Computed values

coincidence interface of Ru(0001) with β-Si3N4(0001), matched at 25:3 surface cells, rotated by 30°, Si3N4 strained by 2.6% and 2.6% | RPBE (remark: not checked against measurements; an idealized interface; its electronic or magnetic state is unsure) | work of separation for cohesive failure in the Ru, leaving its interfacial layer bonded to the other side: 4.38 J m-2
coincidence interface of Ru(0001) with Ta-terminated WC-type TaN(0001), matched at 16:13 surface cells, rotated by 13.9°, TaN strained by 2.2% and 2.2% | PBEsol (remark: not checked against measurements; an idealized interface) | work of separation for cohesive failure in the Ru, leaving its interfacial layer bonded to the other side: 5.30 J m-2